Compound & Case & Method & Remark & Result \\
\hline
amorphous SiO2 with 4.1 OH/nm² & reaction [CHO2]* + MoCl5 → Cl* + [CHO2]MoCl4 at a full inhibitor layer of HCOOH (bound by HCOOH + OH* → CHO2* + H2O; 4.1 per nm²), less one molecule per cell,, 1.45 nm² supercell, gas pressure 10 Pa & transition-state theory on optB88-vdW//r²SCAN+rVV10 & not checked against measurements; a higher saddle may lie on the way; an unconfirmed saddle; one patch of a glass that a learned potential made; the slab has a lower form; with estimated vibrations & Arrhenius activation energy of the reaction from the adsorbed state (400 °C) 1.19 eV; log10 of the rate constant of the reaction from the adsorbed state in s⁻¹ (400 °C) 3.7; log10 of the reverse rate constant in s⁻¹ (400 °C) 8.2; log10 of the reaction probability per collision (400 °C) -6.6 \\
bare (0001) face of ruthenium & reaction [CH3O3S]* + HfCl4 → Cl* + [CH3O3S]HfCl3* at a full inhibitor layer of methanesulfonic acid (bound by MeSO3H → CH3SO3* + ½ H2; 5.7 per nm²), 1.57 nm² supercell, gas pressure 10 Pa & transition-state theory on rev-vdW-DF2//r²SCAN+rVV10 & not checked against measurements; from a constrained structure, not a true saddle; the top may be a constrained point on the way into the layer; with estimated vibrations & Arrhenius activation energy of the reaction from the adsorbed state (250 °C) 1.43 eV; log10 of the rate constant of the reaction from the adsorbed state in s⁻¹ (250 °C) -1.2; log10 of the reverse rate constant in s⁻¹ (250 °C) 4.2; log10 of the forward rate per site in s⁻¹, ignoring the reverse reaction (250 °C) -1.6 \\
amorphous Si3N4 with 4.3 NH2 and 4.3 NH per 100 Å² of surface & reaction N-H* + HfCp2Me2 → N-Hf(C5H5)2Me* + CH4 (HfCp2Me2 = bis(cyclopentadienyl)dimethylhafnium) at a full inhibitor layer of butanal (bound by butanal → C4H8O*; 0.9 per nm²), 1.16 nm² supercell, gas pressure 10 Pa & transition-state theory on HSE06-D3(BJ)//r²SCAN+rVV10 & not checked against measurements; its edge-sharing tetrahedra may be unusually reactive; one patch of a glass that a learned potential made; the slab has a lower form; with estimated vibrations & Arrhenius activation energy of the reaction from the adsorbed state (250 °C) 0.84 eV; log10 of the rate constant of the reaction from the adsorbed state in s⁻¹ (250 °C) 2.9; log10 of the reverse rate constant in s⁻¹ (250 °C) -7.5; log10 of the rate constant of desorption of the gaseous product in s⁻¹ (250 °C) 12.9; log10 of the reaction probability per collision (250 °C) -6.5 \\